DFT results

At the SevenNet-0+D3(BJ) (machine-learned potential) level, scandium titanium tantalum oxide (ScTiTaO₆) (P4₂nm, #102) shows a bulk modulus of 206 GPa.
At the PET-OMAD-S (machine-learned potential) level, sodium cadmium bromide (Na₂CdBr₄) (Cmmm, #65) shows a bulk modulus of 14 GPa.
According to PBEsol, the Mg-La-Pt compound Mg₂LaPt₂ (I4/mmm, #139) has a bulk modulus of 92 GPa.
According to r2SCAN, SiGe₂ (C222₁, #20) has a bulk modulus of 71 GPa.
According to PBEsol, the Sc-Ag compound ScAg₈ (I4/mmm, #139) has a bulk modulus of 113 GPa.
According to r2SCAN, the Ta-Nb-Fe compound Ta₄NbFe (C2/m, #12) has a bulk modulus of 189 GPa.
At the PBEsol level, AlInPSb (P3m1, #156) shows a bulk modulus of 59 GPa.
At the PBEsol level, the V-Fe-Pt compound V₂FePt₃ (Cmmm, #65) (remark: not the ground state) shows a bulk modulus of 241 GPa.
According to SevenNet-l3i5 (machine-learned potential), the Ba-Ni compound BaNi₃ (R-3m, #166) has a bulk modulus of 100 GPa.
According to PBEsol, BaPdAlSi2 (I-4m2) has a bulk modulus of 88 GPa.
According to MACE-MPA-0 (machine-learned potential), Zr₆CN₂ (P-31m, #162) (remark: doubtful: the cell is unstable against strain in DFT) has a bulk modulus of 131 GPa.
According to PET-MAD-S 1.6 (machine-learned potential), the Ti-Nb-Mo-Ru compound TiNbMo₄Ru₂ (R-3m, #166) has a bulk modulus of 193 GPa.
At the PBEsol level, the Mg-Zr-Co compound MgZr₃Co₂ (P4/mmm, #123) shows a bulk modulus of 95 GPa.
According to SevenNet-0 (machine-learned potential), TaAg4 (I4/m) has a bulk modulus of 111 GPa.
When Ti2O3 (R-3c) is measured, the bulk modulus is 206.44 GPa (α-Al2O3 type, 296 K, isothermal, Hill average of single-crystal constants, ultrasonic pulse). At the r2SCAN level, corundum-type Ti2O3 (R-3c) shows a bulk modulus of 232 GPa.
According to PBEsol, the Mg-Ir-Pd-In compound Mg₄IrPdIn₂ (P-6m2, #187) has a bulk modulus of 85 GPa.
At the PBEsol+D3(BJ) level, strontium tin fluoride (SrSnF₆) (Fm-3m, #225) shows a bulk modulus of 56 GPa.
At the PBEsol level, the Ca-Mg-Y-Zn compound CaMgYZn (P4mm, #99) shows a bulk modulus of 39 GPa.
At the SevenNet-l3i5 (machine-learned potential) level, MgLuNO (P4/mmm) shows a bulk modulus of 162 GPa.
At the MACE-MPA-0 (machine-learned potential) level, Ba2PbSrO4 (Cmmm) shows a bulk modulus of 74 GPa.
According to N12, lithium rhodium selenide (LiRhSe₂) (P-3m1, #164) has a bulk modulus of 62 GPa.
At the r2SCAN level, platinum palladium nickel silicide (PtPdNi₂Si₂) (P4mm, #99) shows a bulk modulus of 216 GPa.
At the SevenNet-l3i5 (machine-learned potential) level, Sn₃HgSbP (P2₁/m, #11) shows a bulk modulus of 24 GPa.
At the PET-OMat-S+D3(BJ) (machine-learned potential) level, barium strontium silicide (BaSrSi) (Pnma, #62) shows a bulk modulus of 29 GPa.
At the MACE-MPA-0 (machine-learned potential) level, Zr₈N₂O₃ (C2/m, #12) shows a bulk modulus of 180 GPa.
At the r2SCAN level, MgZnGe2P4 (I-4) shows a bulk modulus of 78 GPa.
At the PBEsol level, CuI₂Cl (P2₁/m, #11) shows a bulk modulus of 19 GPa.
At the r2SCAN level, Fe₂YLaCSi₂ (Cm, #8) shows a bulk modulus of 106 GPa.
According to PET-MAD-S 1.6 (machine-learned potential), the Ca-Y-Cu compound CaY₂Cu₆ (P6/mmm, #191) has a bulk modulus of 76 GPa.
At the MACE-MPA-0 (machine-learned potential) level, tungsten ruthenium silicide (WRu₅Si₄) (P4/mmm, #123) shows a bulk modulus of 314 GPa.
At the MACE-MPA-0+D3(BJ) (machine-learned potential) level, InAlTeS2 (Cm) shows a bulk modulus of 37 GPa.
At the PET-MAD-S 1.6 (machine-learned potential) level, BaSr3Au4Sn2 (C2) shows a bulk modulus of 48 GPa.